| Formula | Symmetry | Case | Method | Remark | Result |
|---|---|---|---|---|---|
| vacuum-separated Hf0.5Zr0.5O2 (001) slab containing 8 cation layers and constructed from the monoclinic structure (space group P21/c) | - | ordering: alternating Hf/Zr planes, in-plane lattice: relaxed, areas: as cut, adsorbates: none | r2SCAN+rVV10 | not checked against measurements; the k-mesh can miss a band edge | electron affinity from the bulk band edge for the surface with the higher vacuum level 3.63 eV; EA (bulk band edge, lower-vacuum-level surface) 3.44 eV |
| electron-impact cracking of ZrF2Cl gas to ZrFCl⁺ + F + 2e⁻ | - | - | CCSD(T)//ωB97X-D3(BJ) | not checked against measurements | thermochemical threshold at 0 K 14.18 eV |
| monoclinic zirconia | - | H dopant on an O site, defect of charge +1 on a 3-coordinated O site, orientation average, excluding phonon scattering by free carriers | r2SCAN + T-matrix and Boltzmann transport | this method missed its lab check on dopants that give free carriers; the defect's scattering is probably a little low; the host's anharmonic force constants fit less well than usual | κ_L at room temperature with 1 × 10¹⁷ defects/cm³ 10.8 W/m-K; κ_ph (T = 300 K, n_def = 1 × 10¹⁸ cm⁻³) 10.8 W/m-K; phonon contribution to the thermal conductivity at room temperature with 1 × 10¹⁹ defects per cm³ 10.7 W/m-K; 300 K lattice thermal conductivity at a defect density of 1E20 cm-3 10.1 W/m-K; lattice thermal conductivity at room temperature for a defect concentration of 1 × 10²¹ cm⁻³ 7.44 W/m-K |
| GaAs | F-43m | in tension along [111], other stresses relaxed | DFT-PBEsol | - | true axial stress σ_t under 1% tensile strain 1.30 GPa; true axial stress σ_t under 2.5% tensile strain 3.15 GPa; true axial stress σ_t under 5% tensile strain 6.03 GPa; true axial stress σ_t under 7.5% tensile strain 8.54 GPa; true axial stress σ_t under 10% tensile strain 10.6 GPa; true axial stress σ_t under 12.5% tensile strain 12.0 GPa |
| the gas-phase dissociative electron attachment e⁻ + Co(CO)(NO)(PH3) → Co(CO)(PH3)⁻ + NO | - | - | r2SCAN-D4//ωB97X-D3(BJ) | not checked against measurements; a ground state's spin is unsure; a structure keeps a stray imaginary mode | thermochemical threshold at 0 K 2.09 eV |
| a-SiBCN (8 at.% H, Si28B24N54C8H10 supercell) | - | reaction B-C + NH3 → B-NH2 + H-C of one molecule with one B-C bond, at one 1.64 Å bond picked for a low transition state and for a low product, with the attacked B bonded to 1 N and 2 C, and the leaving C to 2 B and 2 Si at angles of 91°, 117° and 121° to the bond | PBE0-D3(BJ) on r2SCAN+rVV10 geometries | barely checked against measurements; the glass is a bond-switching model; this glass's gap and easiest reactions may be those of defects; probably about 0.2 eV too low, to judge by coupled cluster on molecules | energy of the transition state with respect to the separated reactants (free molecule and glass) -0.36 eV; E_act with respect to the molecule's most favorable state next to the bond 1.13 eV |
| amorphous multicomponent oxide with In, Ga and Zn cations in a mole ratio of 1:2:1 | - | In atom (bonded to 6 O; 3.61 Å from the defect) at an O vacancy holding two H (charge +2; as one H on metal and a hydroxyl; the missing O was bonded to 1 Ga and 3 Zn; nearest metals Zn at 1.8 Å, Zn at 1.9 Å, Zn at 2.1 Å, Ga at 2.4 Å and In at 3.4 Å) | DFT-r2SCAN | such values missed their lab check, which had only other elements; a learned potential made the glass | ¹¹⁵In nuclear quadrupole coupling constant (C_Q) -203 MHz; quadrupole asymmetry parameter η 0.89 |
| corundum (alumina) | - | Al vacancy defect next to a Mg dopant on an Al site, charge -1, spin 1/2, about C1 symmetry, nucleus: O with 4 Al at 1.85 to 2.08 Å, 2.28 Å from the atom with the most spin | r2SCAN on HSE06 geometries | the ground state is unsure | eQV_zz/h at the ¹⁷O nucleus 3.37 MHz; spin density integrated over the atom's Voronoi cell 0.146 electrons |
| short-circuited capacitor of tetragonal P4mm BaTiO3(001) with Co-terminated CoAl(001) electrodes | - | 17 cation planes thick, ending in TiO2, CsCl-type CoAl strained to fit the film, abrupt single-domain model, at the interface that the polarization points away from | r2SCAN+rVV10 | not checked against measurements | N_contacts/A for O(film)–Co(electrode) 12.7 per nm²; minimum distance between O in the film and Co in the electrode 1.87 Å; mean contact distance between the film's oxygen and the electrode's cobalt atoms 1.87 Å; N_contacts/A for Ti(film)–Co(electrode) 25.4 per nm²; minimum distance between Ti in the film and Co in the electrode 2.79 Å; mean contact distance between the film's titanium and the electrode's cobalt atoms 2.79 Å |
| amorphous multicomponent oxide with In, Ga and Zn cations in a mole ratio of 1:3:2 | - | O atom (bonded to 1 In and 2 Ga; 3.39 Å from the defect) at an O vacancy (charge 0; the missing O was bonded to 3 Ga; nearest metals Ga at 1.4 Å, Ga at 1.7 Å, Ga at 1.9 Å, Zn at 3.5 Å and Zn at 3.5 Å) | DFT-r2SCAN | not checked against measurements; a learned potential made the glass; with the core hole its sign may differ | O 1s XPS binding energy shift (initial-state approximation) referenced to the mean of all O sites in the defect-free film 0.29 eV; initial-state O 1s core-level binding energy shift relative to the same atom in the defect-free structure 0.04 eV |
| amorphous Ga-Zn oxide (Ga:Zn = 1:2) | - | Zn atom (neighbours O at 1.90, 1.91, 1.92 and 2.43 Å; nearest metal Ga at 2.96 Å; 4.39 Å from the defect) at an O vacancy (charge +1; the missing O was bonded to 3 Ga; nearest metals Ga at 1.6 Å, Ga at 1.9 Å, Ga at 2.4 Å, Zn at 3.5 Å and Zn at 3.7 Å) | DFT-r2SCAN | not checked against measurements; a learned potential made the glass; the isotropic part lacks core polarization; this form is never the stable one in HSE06 | isotropic value of the ⁶⁷Zn hyperfine A tensor 7.7 MHz; smallest-magnitude principal component of the zinc-67 hyperfine interaction 6.9 MHz; intermediate-magnitude ⁶⁷Zn A-tensor principal component 7.4 MHz; largest-magnitude ⁶⁷Zn A-tensor principal component 8.9 MHz |
| pentamolybdenum trisilicide (Mo5Si3) | I4/mcm, no. 140 | substitutional N (N_Mo) in the off-centre configuration, Wyckoff position 16k, occupied by Mo | PBEsol + defect scattering theory | not checked against measurements; another form has nearly the same energy | average residual resistivity per at.% over crystal directions, dilute limit 53.0 μΩ cm per at.% |
| non-crystalline Ta2O5 with 4.7 surface OH groups per square nanometer | - | MoCl5 adsorbed, 1.27 nm² supercell, gas pressure 10 Pa | transition-state theory on r2SCAN+rVV10 | not checked against measurements; includes a surface proton's move; one patch of a glass that a learned potential made; the slab has a lower form | log10(θ) at adsorption-desorption equilibrium for the intact molecule, 250 °C, reactions ignored 0.0 |
| orthorhombic perovskite lead zirconate | Pbam, no. 55 | Pd interstitial | DFT-HSE06 | this charge state isn't settled | shortest Pd–O bond length, q = -4 2.28 Å |
| Ca2Pt2Ge | C2/c, no. 15 | structure optimized with r2SCAN, axes chosen so that a > c > b | DFT-PBEsol | - | average Fermi velocity 4.85 ×10⁵ m/s |
| amorphous multicomponent oxide with In, Ga and Zn cations in a mole ratio of 4:2:3 | - | In atom (bonded to 6 O; to 5 O without the defect; 2.98 Å from the defect) at interstitial H (charge +1; as a hydroxyl; nearest metals Zn at 2.3 Å, In at 2.6 Å, In at 2.6 Å, Zn at 2.6 Å and In at 3.0 Å) | HSE06 on r2SCAN geometries | such values missed their lab check, which had only other elements; a learned potential made the glass; the structure isn't a minimum in HSE06; includes a lasting rearrangement of the glass | ¹¹⁵In nuclear quadrupole coupling constant (C_Q) 330 MHz |
| 2×1 reconstruction of the Si0.5Ge0.5 (100) surface terminated with one chlorine per dimerized atom | - | reaction Cl* + B2H6 → H* + B2H5Cl, simulation cell cross-section 1.22 nm² | r2SCAN+rVV10 | one random arrangement of the alloy | d_TS(B–Cl) of the bond formed in the reaction 2.11 Å; d_TS(H–Si) of the bond formed in the reaction 1.62 Å; Cl–Si separation at the saddle point for the bond that breaks 2.44 Å; B–H separation at the saddle point for the bond that breaks 1.39 Å; lower bound on the saddle-point imaginary frequency 308 cm-1; zero-point correction to the activation energy measured from the separated reactants -0.03 eV |
| HfO2 (polar orthorhombic, No. 29) doped with Lu and Ta on 3.12% and 3.12% of the cation sites respectively | - | unstressed, one Hf30LuTaO64 SQS, uniform polarization inversion, SA-type oxygen displacement across the cation planes, Pbcm structure on the path | DFT-r2SCAN | not checked against measurements | polarization switching barrier 179.6 meV per formula unit; total energy change on polarization reversal with the dopant configuration frozen 0.2 meV per formula unit; ferroelectric polarization P_s along c, half of the total reversal 2P_s 69.4 μC/cm² |
| bixbyite indium oxide | Ia-3, no. 206 | P dopant on an In site, at the 24d position, 6 × O at ⟨d⟩ = 2.19 Å, all Δμ = 0 relative to the elements | DFT-HSE06 | not checked against measurements | formation energy with the Fermi level at midgap -2.82 eV; equilibrium charge state for a mid-gap Fermi level 2 e; formation energy in the +2 charge state with the Fermi level at the valence band maximum -5.43 eV |
| gaseous Al(C3H9As)Br3 (C3H9As has SMILES C[As](C)C) | - | from the crystal with space group P21/m, 2 formula units per primitive cell, hypothetical packing copied from the Ga analogue | rev-vdW-DF2 | - | μ 7.23 D; lowest harmonic vibrational frequency 20 cm-1; ⟨Al–Br⟩ 2.292 Å; ⟨Al–As⟩ 2.512 Å |
| two-layer HfSe2 in antiparallel alignment with one layer translated half the way from AbC AcB to AbC BaC stacking | - | 8 GPa pressure applied perpendicular to the layers, first letter is the lowest site, anion sites in capitals | HSE06-D3(BJ) on r2SCAN+rVV10 geometries | not checked against measurements; sensitive to the layer spacing, which this method didn't relax | total energy (enthalpy) minus that of the AbC AcB stacking 72.74 meV per unit cell |
| Ir(C2H4)(ads) → Ir(ads) + C2H4(ads) on Ir(111) | - | - | rev-vdW-DF2 | - | TS Ir···C distance (bond cleavage) 2.36 Å; imaginary frequency of the transition state (magnitude, rigid slab) 79 cm-1; q_ads(TS), net Bader charge -0.05 e; ΔZPE‡ (forward) -0.04 eV |
| wurtzite Al0.75Sc0.25N co-doped with Mg (2.08% of cation sites) and Hf (2.08% of cation sites) | - | zero external stress, random alloy modelled by one Al34Sc12HfMgN48 SQS | DFT-HSE06 | - | √(C_33^D/ρ) 9.00 km/s |
| hydroxylated monoclinic-phase HfO2 (-111), OH site density 2.3 per nm² terminal plus 2.3 per nm² bridging | - | reaction O-H* + HfCp(NMe2)3 → O-Hf(NMe2)3* + CpH (first ligand exchange), periodic surface cell, 1.31 nm² | transition-state theory on r2SCAN+rVV10 | this method missed its lab check on barriers; a higher saddle may lie on the way; a lower path may exist | log10 of the rate constant in s⁻¹ from the adsorbed state at 100 °C 4.7; log10 of the rate constant in s⁻¹ from the adsorbed state at 200 °C 6.4; log10 of the rate constant in s⁻¹ from the adsorbed state at 300 °C 7.5; log10 of the rate constant in s⁻¹ from the adsorbed state at 400 °C 8.3 |
| amorphous GaZnO_x (Ga/Zn = 5/1) | - | O atom (bonded to 2 Ga; 3.18 Å from the defect) at an O vacancy holding two H (charge 0; as two H on metals; the missing O was bonded to 3 Ga; nearest metals Ga at 1.6 Å, Ga at 2.0 Å, Ga at 2.1 Å, Ga at 3.5 Å and Ga at 3.5 Å) | LAK on r2SCAN geometries | such values missed their lab check; a learned potential made the glass; the sign means little, as η is near 1 | NQCC C_Q for ¹⁷O -4.54 MHz |
| NiAl | Pm-3m | O-O pair (O off-centre on a vacant Ni site), CsCl type structure, 108-site supercell, 2.64 Å apart, on lattice sites 2.86 Å apart, sharing no host neighbours, one O beside 1 Ni and 4 Al, one O beside 4 Al | RPBE on rescaled r2SCAN geometries | not checked against measurements; may include binding to the vacancy beside O; the interaction reaches far, so further shells and periodic images may matter | binding energy (positive for attraction) 1.181 eV |
| removal of one chlorine atom from an isolated WCl4 molecule to leave WCl3 | - | - | B2GP-PLYP-D3(BJ)//ωB97X-D3(BJ) | not checked against measurements | BDE at 0 K 3.91 eV |
| gas-phase dissociative electron attachment e⁻ + GaH2(NEtMe) → GaH(NEtMe)⁻ + H | - | - | ωB97M-V//ωB97X-D3(BJ) | not checked against measurements | thermochemical threshold at 0 K 2.11 eV |
| clean (110) facet of W | - | tetrakis(dimethylamido)hafnium adsorbed on a full inhibitor layer of 1,2-ethanedithiol (bound by ethanedithiol → C2H4* + 2 S* + H2; 2.0 per nm²), less one molecule per cell,, simulation cell cross-section 1.48 nm² | transition-state theory on r2SCAN+rVV10 | not checked against measurements; with estimated vibrations | Arrhenius activation energy of molecular desorption at 250 °C 1.50 eV; log10 of the desorption prefactor of the molecularly adsorbed species in s⁻¹ at 250 °C 23.7; common logarithm of k_des in s⁻¹ for the molecularly adsorbed species leaving intact at 150 °C 5.8; common logarithm of k_des in s⁻¹ for the molecularly adsorbed species leaving intact at 250 °C 9.2; common logarithm of k_des in s⁻¹ for the molecularly adsorbed species leaving intact at 350 °C 11.5 |
| [1-100](22-45) STGB of hcp Hf | - | - | RPBE | not checked against measurements; may depend on the cell's size; the boundary is a wide layer | separation energy 2.86 J m⁻² |
| ZnInGaO4 | R3m | interstitial H, ordered model, charge +1 | DFT-PBEsol | its small supercell probably lowers the symmetry | distance between H and its nearest O neighbour 0.99 Å; H–O distance (2nd to 3rd nearest O atoms) 2.16 Å; hydrogen–zinc distance for the 2 closest zinc neighbors 2.21 Å; H–Zn distance (3rd nearest Zn atom) 2.26 Å; distance between H and its 4th closest O neighbour 2.27 Å; distance between H and its nearest In neighbour 2.36 Å |
| H loss from adsorbed cyclopentadienyl to give cyclo[CCHCHCHCH]* and H* on Ru(10-11) | - | - | harmonic transition-state theory on r2SCAN+rVV10//rev-vdW-DF2 | the same calculation in rev-vdW-DF2 missed its lab check on barriers | log10 k_fwd (s⁻¹) at 200 °C 7.2; log10 k_fwd (s⁻¹) at 300 °C 8.2; log10 k_fwd (s⁻¹) at 400 °C 9.0; log10 of the reverse rate constant in s⁻¹ at 300 °C, per site at unit coverages 7.0 |